Simulation summary

Formula	Space group	Case	Method	Remark	Highest optical phonon frequency at Γ [cm-1]	expt.
niobium pentoxide	C2/m	-	PET-OMat-S (machine-learned potential)	without LO-TO splitting	930	Nb2O5 (H, P2/m): highest zone-centre phonon = 995 cm⁻¹ (298 K)
Al4CuPt	P4/mmm	-	EAM (force field)	without LO-TO splitting	331	-
LiKTe2	P6_3/mmc	-	PBEsol	without LO-TO splitting	196	-
magnesium germanium nitride	P3m1	+2% biaxial strain parallel to (0001)	PET-OMAD-S (machine-learned potential)	without LO-TO splitting	791	-
sodium hexafluoroindate	Fm-3m	10 GPa	PBEsol	without LO-TO splitting	650	-
B2 nickel monoaluminide	-	-	LDA	without LO-TO splitting	309	-
PtLi3	Fm-3m	-	PBE	without LO-TO splitting	403	-
NiIrSi4	R-3m	-	MACE-MPA-0 (machine-learned potential)	without LO-TO splitting	339	-
AlY3Si6N8O6	Cm	-	MACE-MPA-0 (machine-learned potential)	without LO-TO splitting	1083	-
cesium hexafluorobismuthate	R-3	-1% biaxial strain parallel to (0001)	PBE	without LO-TO splitting	513	-
Ti3WO8	P2/m	-	PBEsol	without LO-TO splitting	731	-
Y4Sb2S3	P-43m	-	PET-OMat-S+D3(BJ) (machine-learned potential)	without LO-TO splitting	264	-